DFT results

hexagonal AuMgLi4 in P6/mmm by phonons alone in r²SCAN, at 300 K -> r2SCAN electron mean free path at room temperature 7.1 nm